DFT results

Task: estimate the optB86b-vdW result for SbSe2 (space group C2/m).
Answer: net magnetization 0.00 μ_B/atom

Q: What does HSE give for CuGa2O3(OH) (space group P1)?
A: The calculated minimum direct band gap is 2.50 eV.

Task: estimate the r²SCAN result for AcInO3 (space group Pnma) (remark: without LO-TO splitting).
Answer: highest optical phonon frequency at Γ 620 cm-1

Q: What does RPBE give for the (0001) surface plane of Mg6Cd4Ti8O9 (space group P-3m1) (remark: on (0001), next to Cd)?
A: The activation barrier Ea for dissociating gaseous H2 on the surface, calculated with the RPBE functional is 1.98 eV, the ETS for H2 dissociation in RPBE is 1.98 eV and the dissociative chemisorption energy of H2 with fragments on neighbouring sites at the RPBE level is 1.58 eV.

Task: estimate the r²SCAN result for NiSi2 (space group Fm-3m).
Answer: average energy of a set of vacancies 0.70 eV

Task: estimate the r2SCAN+rVV10 result for skutterudite Rh2Ge3Se3.
Answer: rigidity modulus 69 GPa and elastic modulus (E) 173 GPa

Q: What does r²SCAN give for MnBe2As2 (space group P-3m1)?
A: The rigidity modulus is 48 GPa and the elastic modulus (E) is 120 GPa.

Task: estimate the r²SCAN result for YInS2 (space group R-3m).
Answer: net magnetization 0.00 μ_B/atom

Task: estimate the r²SCAN result for the (1 1 0) surface plane of ScPt7 (space group Fm-3m).
Answer: workfunction 4.97 eV

Q: What does r2SCAN0 give for Ba24BeHf5O36 (space group P-1)?
A: The atomic volume is 18.1 Å³/atom.

Task: estimate the r²SCAN result for the (11-20) surface plane of NaSr7Ir4Nb4O24 (space group R3).
Answer: surface energy per unit area 1.52 J m⁻²

Q: What does r²SCAN give for the (1 0 0) surface plane of Ca4IrGa12 (space group Im-3m)?
A: The surface energy per unit area is 0.76 J m⁻².

Task: estimate the HSE result for Be2SiS2Cl4 (space group Ibam).
Answer: calculated minimum direct band gap 4.99 eV

Q: What does r²SCAN give for Ti4SiN3 (space group P63/mmc)?
A: The rigidity modulus is 151 GPa and the elastic modulus (E) is 371 GPa.

Q: What does r²SCAN give for strontium aluminate (SrAl2O4) (space group Pnma)?
A: The bulk modulus B is 184 GPa.

Task: estimate the r²SCAN result for the (1 2 0) surface plane of orthorhombic strontium stannate (space group Pnma).
Answer: surface energy per unit area 1.51 J m⁻²

Task: estimate the r²SCAN result for CsTi6O6N3 (space group P-31m).
Answer: rigidity modulus 41 GPa and elastic modulus (E) 107 GPa

Task: estimate the the study of a defect (r2SCAN, against HSE06's band edges) result for a F interstitial defect in rocksalt magnesium oxide.
Answer: defect formation energy for a midgap Fermi level, minimized over the allowed atomic chemical potentials 4.72 eV and E_f(F_i) at EF = E_VBM + Eg/2 with μ_F at its elemental value 1.39 eV

Task: estimate the r²SCAN result for the (0 0 1) surface plane of AcRh2Si2 (space group I4/mmm).
Answer: surface energy per unit area 1.20 J m⁻²

Task: estimate the GGA-PBEsol result for Mo2N3 (space group Cmcm).
Answer: atomic volume 10.6 Å³/atom

Task: estimate the r²SCAN result for AgCu2O4 (space group P21/c).
Answer: rigidity modulus 24 GPa and elastic modulus (E) 65 GPa

Q: What does r²SCAN give for the (0001) surface plane of Mo6C5 (space group P63/mmc) (slab: large)?
A: The r2SCAN Ead(H2O) is -0.64 eV, the r2SCAN Ead(NH3) is -0.99 eV and the ΔEad(H2O) − ΔEad(NH3) from DFT with r²SCAN is 0.35 eV.

Q: What does r²SCAN give for CuOsO4 (space group I41md)?
A: The theoretical density is 8.50 g/cc, the energy above the lowest-energy combination of other phases is 35 meV/atom, the cohesion energy is 4.84 eV per atom and the DOS at EF is 0.38 per eV per atom.

Task: estimate the r²SCAN result for the (1 1 1) surface plane of ordered Hf0.5Zr0.5O2 (space group P-1).
Answer: surface energy per unit area 1.21 J m⁻²

Q: What does r²SCAN give for RuTeSe (space group Pbca)?
A: The formation energy from the elements is -0.45 eV per atom.

Q: What does r²SCAN give for WGa (space group P4/nmm)?
A: The formation energy from the elements is 0.10 eV per atom.

Q: What does r²SCAN give for the (21-30) surface plane of hP6-tungsten diboride?
A: The surface energy per unit area is 3.62 J m⁻².

Q: What does HSE06, as a correction to r2SCAN give for the (1 0 1) surface plane of ordered K2Se0.5S0.5 (space group P4/mmm)?
A: The ionization energy of the lowest-energy surface (HSE06) is 3.82 eV and the electron affinity (EA) from the HSE06 hybrid functional is 0.74 eV.

Task: estimate the HSE result for K2MgZn5O7 (space group Pmn21).
Answer: calculated minimum direct band gap 2.75 eV, theoretical density 4.56 g/cc and energy above the lowest-energy combination of other phases 23 meV/atom

Task: estimate the r²SCAN result for KNa3Pd4P8 (space group P-1).
Answer: formation energy from the elements -0.49 eV per atom

Q: What does HSE06+D3 give for AsPS3 (space group P21/c)?
A: The net magnetization is 0.00 μ_B/atom.

Task: estimate the r2SCAN+U (on a learned potential's structures, which DFT didn't relax again where its forces were small, with any size correction from that potential's own relaxations) result for 1T-manganese dioxide (space group P-3m1) (ion: H, by: interstitial, directions: 1) (remark: here with no correction for the supercell's size).
Answer: interstitial H migration barrier along the lowest-energy path 0.06 eV